Calculated properties

Compound, System, Theory, Remark, Result
bare Ru(0001), "C atom (bonded to 3 H and C; one of 3 alike) of intact adsorbed NEt3, coverage 0.99 per nm²", r2SCAN ΔSCF on r2SCAN+rVV10 geometries, not checked against measurements, "initial-state part of the C 1s shift (relative to C bonded to 3 H and C in gaseous NEt3, after adding the adsorbate-free surface's work function) 1.97 eV"
(110) surface of molybdenum with a 2×1 superstructure of oxygen in threefold hollows at half-monolayer coverage, "C atom (bonded to 3 H and O; C-O 1.40 Å; one of 2 alike) of intact adsorbed Hf(OMe)4, coverage 0.89 per nm²", r2SCAN ΔSCF on r2SCAN+rVV10 geometries, not checked against measurements, "initial-state part of the C 1s shift (relative to C bonded to 3 H and O in gaseous Hf(OMe)4, after adding the adsorbate-free surface's work function) 0.88 eV"
bare (100) face of TiN, "C atom (bonded to 3 H and N; one of 2 alike) of intact adsorbed SiMe3(NMe2), coverage 0.86 per nm²", r2SCAN ΔSCF on r2SCAN+rVV10 geometries, not checked against measurements, "initial-state part of the C 1s shift (relative to C bonded to 3 H and N in gaseous SiMe3(NMe2), after adding the adsorbate-free surface's work function) 0.84 eV"
am-Al2O3 with a surface F concentration of 7.2 at./nm², "C atom (bonded to H and 2 O) of intact adsorbed HCOOH, coverage 0.90 per nm²", r2SCAN ΔSCF on r2SCAN+rVV10 geometries, "not checked against measurements; one small patch, and a learned potential made the glass; the surface is metastable, as it has a lower form", initial-state part of the C 1s shift (relative to C bonded to H and 2 O in gaseous HCOOH) 2.55 eV
m-zirconia, "C-Ge pair (C_O–Ge_Zr), charge -2, on the O site with 4 Zr at 2.15 to 2.27 Å, atom: C with 1 Ge at 1.90 Å and 3 Zr at 2.24 to 2.31 Å, part of the defect", r2SCAN ΔSCF, such values missed their lab check, initial-state part of the C 1s shift (relative to interstitial C at charge +4) -9.40 eV
bare Si(100) in the p(2×2) buckled-dimer reconstruction, "C atom (bonded to 3 F and C; one of 2 alike) of intact adsorbed hexafluoroacetylacetone (enol), coverage 0.85 per nm²", r2SCAN ΔSCF on r2SCAN+rVV10 geometries, not checked against measurements, "initial-state part of the C 1s shift (relative to C bonded to 3 F and C in gaseous Hhfac, 1.32, 1.34, 1.35 and 1.54 Å from its heavy neighbours) -0.19 eV"
bare (110) face of RuAl, "C atom (in C6H15NSi; bonded to 3 H and C; one of 4 alike) of reacted SiH3(NiPr2) (split into C6H15NSi (on Al and Ru) and 2 × H (on Ru)), coverage 1.00 per nm²", r2SCAN ΔSCF on r2SCAN+rVV10 geometries, not checked against measurements; other products may be lower, "initial-state part of the C 1s shift (relative to C bonded to 3 H and C in gaseous SiH3(NiPr2), after adding the adsorbate-free surface's work function) 1.08 eV"
clean (111) surface of copper, "C atom (bonded to 3 H and Si; one of 3 alike) of intact adsorbed SiMe3(OMe), coverage 1.14 per nm²", r2SCAN ΔSCF on r2SCAN+rVV10 geometries, not checked against measurements, "initial-state part of the C 1s shift (relative to C bonded to 3 H and Si in gaseous SiMe3(OMe), after adding the adsorbate-free surface's work function) 1.15 eV"
amorphous SiO2 surface at a coverage of 4.1 OH per nm², "C atom (in a molecule with no bond to the surface; bonded to 2 O and C) of intact adsorbed tBuCOOH, coverage 0.69 per nm²", r2SCAN ΔSCF on r2SCAN+rVV10 geometries, "not checked against measurements; one small patch, and a learned potential made the glass; the surface is metastable, as it has a lower form", initial-state part of the C 1s shift (relative to C bonded to 2 O and C in gaseous tBuCOOH) 1.06 eV